formula; system; theory; remark; common logarithm of the rate in s⁻¹ per empty site for crossing the barrier from the gas at 1 Torr and 25 °C; common logarithm of the rate in s⁻¹ per empty site for crossing the barrier from the gas at 1 Torr and 250 °C; common logarithm of the rate in s⁻¹ per empty site for crossing the barrier from the gas at 1 Torr and 600 °C; log₁₀[k(25 °C)/s⁻¹] for reaction from the adsorbed complex; log₁₀[k(250 °C)/s⁻¹] for reaction from the adsorbed complex; log₁₀[k(600 °C)/s⁻¹] for reaction from the adsorbed complex
bare α-quartz SiO2(0001), closed by siloxane bridges; "etch step (*O)3SiF + HF(g) → (*O)2SiF2 + *OH (HF breaking the Si-O back bond; once the site has reacted with 1 HF), 1.44 nm² cell"; transition-state theory on HSE06-D3(BJ)//r2SCAN+rVV10 with a ωB97M-V cluster correction; r2SCAN+rVV10 missed its lab check on barriers; -13.2; -6.5; -2.9; -8.1; 0.4; 4.8